First-principles data

formula; symmetry; functional; remark; bulk over shear modulus; longitudinal sound speed [km/s]; transverse sound speed [km/s]; mean sound speed [km/s]; Debye temperature [K]; minimum lattice thermal conductivity [W/(m K)]
BaSr4Pd; C2/c; r²SCAN; metallic, and in good metals electrons carry most of the heat; 1.58; 2.63; 1.54; 1.71; 139; 0.24